Simulation summary

According to DFT-r2SCAN, RbNaLu2O4 (P63/mmc) has a shear modulus of 60 GPa and a Young's modulus of 149 GPa.
At the DFT-r2SCAN level, Sc2Ni2In (I41/amd) shows a shear modulus of 40 GPa and a Young's modulus of 105 GPa.
According to DFT-r2SCAN, Ti8C3N4 (P4332) has a shear modulus of 171 GPa and a Young's modulus of 417 GPa.
At the r2SCAN+U level, CdNi4O5 (P4/nmm) shows a shear modulus of 81 GPa and a Young's modulus of 210 GPa.
According to DFT-r2SCAN, Cs2TiGeO5 (R3) has a shear modulus of 11 GPa and a Young's modulus of 29 GPa.
At the DFT-r2SCAN level, BaCa2Ru2O7 (Cmc21) shows a shear modulus of 67 GPa and a Young's modulus of 177 GPa.
According to DFT-PBEsol, Co2CN (P-6m2) has a shear modulus of 101 GPa and a Young's modulus of 274 GPa.
According to DFT-r2SCAN, rock-salt ErSb (Fm-3m) has a shear modulus of 43 GPa and a Young's modulus of 106 GPa.
At the r2SCAN+U level, TiV9O25 (P1) shows a shear modulus of 27 GPa and a Young's modulus of 62 GPa.
According to DFT-r2SCAN, YAgSn2 (P4/mmm) has a shear modulus of 25 GPa and a Young's modulus of 68 GPa.
At the DFT-r2SCAN level, Na4Ga3Ge3O12(OH) (Cc) shows a shear modulus of 19 GPa and a Young's modulus of 52 GPa.
At the r2SCAN+rVV10 level, CsYTe2 (P63/mmc) shows a shear modulus of 18 GPa and a Young's modulus of 45 GPa.